{"formula": "In2AuAlSb4", "sg": "P-4m2", "xc": "MACE-MPA-0 (machine-learned potential)", "lowest ω_opt(Γ) (< 0 if imaginary) [cm^-1]": 33.63}
{"formula": "ZnHgBr₄", "case": "2D form", "xc": "SCAN", "electron affinity [eV]": 4.83}
{"formula": "cubic Si₄Ge₃C", "sg": "P-43m, cubic", "xc": "GGA-PBEsol", "average volume per atom [Å³ per atom]": 18.4}
{"formula": "VN", "sg": "P63mc", "case": "at 9 GPa", "xc": "GGA-PBE", "DOS(E_F) [states/eV per atom]": 0.410, "mean Fermi velocity ⟨v_F⟩ [10⁵ m/s]": 2.365}
{"formula": "rhombohedral PbLa₂TiO₆", "sg": "R-3, rhombohedral", "xc": "MACE-MPA-0 (machine-learned potential)", "average volume per atom [Å³ per atom]": 15.3}
{"formula": "NaSc2NbO6", "sg": "P4mm", "xc": "SevenNet-l3i5 (machine-learned potential)", "lowest ω_opt(Γ) (< 0 if imaginary) [cm^-1]": -104.2}
{"formula": "monoclinic Sr₂PbSnO₆", "sg": "C2/m, monoclinic", "case": "+1.5% isotropic strain within the (001) plane", "xc": "GGA-PBE", "longest center-to-vertex distance in the Sn coordination polyhedron [Å]": 2.108, "lattice strain Δd/d_0 of the (001) planes [%]": -1.221}
{"formula": "monoclinic Cd₂Zn₈S₈TeSe", "sg": "Pm, monoclinic", "case": "+0.75% axial strain in the [100] direction", "xc": "GGA-PBEsol", "electron band mass [m_e]": 0.14}